Calculated properties

Calculations on Zr2Sn (I4/mmm) with PBEsol yield a calculated density of 7.663 g/cm³, a ⟨d_NN⟩ of 3.040 Å, an a of 3.707 Å, a lattice constant c of 9.500 Å and an average of the 14 shortest interatomic distances from the Zr site of 3.265 Å.
With HSE06, we obtain for AgMgP (P4/nmm) a formation energy of -0.33 eV per atom.
Calculations on Ru2SrGeAs (I4mm) with v2-sregTM yield a density of electronic states g(E) within roughly 0.2 eV on either side of the Fermi level of 0.499 states/eV per atom.
With PBEsol, we obtain for Zr4TiIn (P4/mmm) a bulk modulus B_0 of 101 GPa.
With DSH, we obtain for cesium tetrabromopalladate(II) (I4/mmm) (at the lattice parameters of Rb2PdBr4) a calculated VBM–CBM gap of 4.72 eV.
Calculations on SnGe3S3Te (Pm) with rVV10 yield a formation energy of -0.33 eV per atom.
Calculations on B2PAs (P-4m2) (P = 4 GPa) with DSH yield a calculated smallest direct gap of 1.981 eV.
Calculations on EuOH (R-3m) (-3% biaxial strain in the (0001) plane) with PET-OMat-S (machine-learned potential) yield a strain energy of 16.42 meV per atom and an avg. in-plane stress (+ = tension) of -6.628 GPa.
With PBEsol+DMFT, we obtain for RhSrSi6 (P4/mmm) (at the lattice parameters of SrRhAl6) a largest paramagnetic-state d-shell local moment at long times of 0.028 μ_B, a highest instantaneous on-site magnetic moment of the d electrons of 1.139 μ_B and a quasi-particle mass in units of the bare band mass of 1.006.
Calculations on PtMg2O4 (Pbam) with revM11 yield a calculated VBM–CBM gap of 9.64 eV.
Calculations on MgPbZnSe3 (P3m1) (on the lattice of MgHgZnSe3) with PBEsol (remark: without LO-TO splitting) yield a highest Γ-point phonon frequency of 320 cm⁻¹.
Calculations on PdSrCl4 (I4/mcm) with HSEsol yield a CBM effective mass of 0.64 mₑ.
With PET-OMAD-S (machine-learned potential), we obtain for SnSi5Ge4 (Imm2) a bulk modulus B_0 of 72 GPa.
With r2SCAN, we obtain for Cs2MoOI5 (I4mm) (remark: not the ground state) a CBM effective mass of 1.26 mₑ.
With SG4, we obtain for Cd2Pb2AsP2Sb (C2) a V/N of 29.2 A^3/atom.
Calculations on ZrRb2Br6 (Fm-3m) with r2SCAN+D3(BJ) (remark: without LO-TO splitting) yield a highest Γ-point phonon frequency of 231 cm⁻¹.
Calculations on AlAg2Ti (Fm-3m) with EAM (force field) yield a V/N of 17.9 A^3/atom.
With PBEsol, we obtain for CoSi2Al6 (P-62m) a bulk modulus B_0 of 106 GPa.
With r2SCAN, we obtain for PbCoRuO6 (P312) (P = 8 GPa) a net spin moment of 0.33 Bohr magnetons per atom.
Calculations on MnFr2I2Cl4 (I4/mmm) with r2SCAN yield a largest on-site spin moment of 3.222 μ_B.
With HISS, we obtain for Mn3PtAs (P-4m2) a density of electronic states g(E) within roughly 0.4 eV on either side of the Fermi level of 0.224 states/eV per atom and a largest on-site spin moment of 4.669 μ_B.
With HSE06, we obtain for Zn2Cd3Se4Te (Cm) (P = 2 GPa) a calculated VBM–CBM gap of 1.62 eV.
With r2SCAN+rVV10, we obtain for CoMg2Sr3O6 (C2) a V/N of 15.1 A^3/atom.
With PBEsol, we obtain for ScK2H5 (P4/mmm) (at the lattice parameters of K2AlH5) a lowest zone-center optical phonon frequency (negative if imaginary) of -464.4 cm⁻¹, an ε_∞ (isotropic average) of 3.428, an isotropically averaged refractive index n(λ → ∞) of 1.852 and an optical anisotropy Δn (n_e − n_o) of 0.209.